Calculations on Ba3YPd2O9 [P63/mmc] with r²SCAN yield a mean combined spin moment of each Pd atom and the polarization it induces of 0.46 μ_B.